First-principles data

1. CaMg2S3 (Immm): DFT (PBEsol) (remark: without LO-TO splitting) highest-frequency Γ mode without LO–TO splitting 326 1/cm
2. Pd5Ag4 (I4/mmm, tetragonal): r2SCAN meta-GGA a-axis lattice constant 8.497 Å, c 3.953 Å, theoretical density 11.21 g/cc, average distance from each atom to its closest neighbor 2.799 Å, mean Pd–neighbor distance (12 nearest neighbors) 2.813 Å
3. SrPbSe2 (P4/mmm, tetragonal): vdW-DF-C09 heat of formation -1.45 eV per atom
4. AlSiCN (P3m1, trigonal), biaxially strained by +2.4% in the (0001) plane, cell otherwise fixed: DFT (PBEsol) lowest q = 0 optical phonon frequency ν_opt (minus sign if imaginary) 245.0 1/cm, ⟨ε_∞⟩ 5.947, direction-averaged n(0) 2.439, birefringence (n_e − n_o) -0.016